DFT results

[r²SCAN] m-hafnium oxide, Li_i defect (remark: this charge state isn't settled): distance between Li and its nearest neighbor O in the 0 charge state = 1.84 Å
[HSE] cubic La2O3 (space group Ia-3), interstitial Li: distance between Li and its nearest neighbor O in the 0 charge state = 1.88 Å
[HSE] monoclinic zirconia, Li_Zr defect: distance between Li and its nearest neighbor O in the +1 charge state = 1.92 Å, Li off-site displacement, q = +1 = 0.79 Å, distance between Li and its nearest neighbor O in the -1 charge state = 1.95 Å, Li off-site displacement, q = -1 = 0.35 Å, distance between Li and its nearest neighbor O in the -3 charge state = 1.94 Å, Li off-site displacement, q = -3 = 0.24 Å